Task: estimate the GGA-PBEsol result for Ag3Zn [Pm-3m] (on the lattice of Pt3Zn).
Answer: average nearest-neighbor distance 2.740 Å and average nearest-neighbor distance at the 12-coordinate Ag site 2.740 Å

Q: What does MACE-MPA-0 (machine-learned potential) give for TaVN2 [No. 44]?
A: The bulk modulus K is 315 GPa.

Task: estimate the DFT-LDA result for MoSSe [No. 187] (+3% axial strain along [11-20] at fixed cross-section).
Answer: CBM effective mass 0.60 m₀

Q: What does GW (G₀W₀@PBE) give for NaCl-type cesium hydride?
A: The computed direct band gap is 4.333 eV.
Measurements on it find a band gap of 4.4 eV (at zero pressure).

Q: What does r2SCAN meta-GGA give for NbTa5IrPt [No. 25]?
A: The ΔHf is -0.50 eV atom⁻¹.

Q: What does B3PW91 give for SiGe [No. 156]?
A: The computed direct band gap is 1.888 eV.

Q: What does MACE-MPA-0 (machine-learned potential) give for wurtzite gallium arsenide (under uniaxial strain of +3.6% in the [0001] direction)?
A: The strain energy is 11.17 meV atom⁻¹ and the uniaxial stress σ (positive in tension) is 4.071 GPa.

Q: What does r2SCAN meta-GGA give for InGaP2 [No. 156]?
A: The computed direct band gap is 1.032 eV.
Experiment gives Ga0.5In0.5P (alloy, F-43m) a band gap of 1.9 eV (298 K, direct, random alloy (disordered Ga/In)).